DFT results

Within r²SCAN, rhombohedral Hf3Rh4 intermetallic (R-3) is found to have a color coordinate L* of 74, an a* of 3, a CIE 1976 b* coordinate of 3 and a C*ab of 4.
Within r²SCAN+rVV10, trigonal rubidium strontium neptunium chloride (RbSrNpCl6) (P-31c) is found to have an electron density-of-states effective mass of 22 m_0, a conduction-band effective DOS at 300 K of 2.6e+21 cm^-3, an energy separation to the next conduction band of the same spin of 0.00 eV, a hole DOS effective mass of 19 m_0, an effective density of states in the valence band at 300 K of 2.1e+21 cm^-3 and an energy separation to the next valence band of the same spin of 0.00 eV.
cubic rubidium samarium fluoride (RbSm3F10) (Fm-3m) was studied in r²SCAN, where its conduction-band effective mass equals 1.20 m_0.
monoclinic InHS (C2/m) was studied in r²SCAN+rVV10 shifted to the HSE06 gap, where its refractive index n (λ → ∞) equals 2.27, its ε_inf equals 5.17, its n at 589 nm equals 2.43, its static electronic birefringence equals 0.035, its Δn at 589 nm equals 0.108 and its energy at which direct absorption first reaches 1 per micrometre equals 2.65 eV.